DFT results

GGA-PBEsol run on bismuth diffusion along the Σ5 (210)[001] symmetric tilt grain boundary in fcc iridium (remark: the same calculation in r2SCAN missed its lab check) finished: Bi_Ir–V_Ir pair migration barrier along [001] = 3.35 eV, Bi_Ir–V_Ir pair migration barrier along [1-20] = 3.74 eV, Bi interstitial(cy) migration barrier along [001] = 2.47 eV, Bi interstitial(cy) migration barrier along [1-20] = 2.61 eV